Calculated properties

niobium aluminum nitride Nb₂AlN in P6₃/mmc | PBEsol+D3(BJ)-ATM | density of states within about 0.2 eV of the Fermi level 0.278 states/eV per atom
barium lutetium selenide Ba₂Lu₂Se₅ in Ima2 | HSE06 hybrid DFT | computed smallest direct gap 2.579 eV
iron copper aluminum carbide Fe₂CuAlC in P4/mmm | DFT-LDA (remark: without LO-TO splitting) | highest zone-center phonon frequency 739 cm⁻¹
Kr in P6₃/mmc, at 2 GPa | r²SCAN+D3(BJ) | volume 35.5 Å³ per atom
sodium dysprosium oxide NaDyO₂ in R3̄m | r2SCAN meta-GGA | mean Fermi velocity 0.630 10⁵ m/s | spin polarisation near the Fermi level -100 % | largest spin moment on one atom 4.814 μB
vanadium tantalum titanium nitride VTa₂TiN₄ in P3m1, on the lattice of VRu2TiN4 | rSCAN | density of states within about 0.2 eV of the Fermi level 0.406 states/eV per atom
Ta-Pd compound Ta₄Pd in Fmmm | DFT-LDA | density of states within about 0.2 eV of the Fermi level 1.071 states/eV per atom
BiCa₂O₆Sb in R3̄ | MACE-MPA-0 (machine-learned potential) | lowest optical phonon at the zone centre (negative if imaginary) 114.0 cm⁻¹
Li-Au compound Li₇Au₂ in P3̄1m | DFT-LDA (remark: doubtful: it includes the strain energy of another functional's geometry) | formation energy -0.27 eV per atom
Ni-Au-Sn compound Ni₄AuSn in C2/m | SevenNet-0 (machine-learned potential) | lowest optical phonon at the zone centre (negative if imaginary) 60.02 cm⁻¹
Rh-Co-Ni-Ga compound RhCo₃Ni₂Ga₆ in I4/mmm | HISS (remark: doubtful) | net magnetic moment 0.39 μB per atom
C4H8N10O8 in P-1, at 1.5 GPa | r²SCAN+D3(BJ) | longest distance from O to its first shell of neighbours 1.346 Å | change in volume -6.344 %